Simulation summary

Ge2 Ir1 Rh1 Sr1 (I-4m2), (110) biaxial strain, ε = +1% by HSE06 => average DOS within approximately ±0.2 eV of the Fermi level 0.192 states/eV per atom
IrCuO4 (Cmmm) by PBEsol => average DOS within approximately ±0.2 eV of the Fermi level 0.702 states/eV per atom, spin polarization around the Fermi energy 20.99 %, maximum spin magnetic moment on a single atom 0.109 μ_B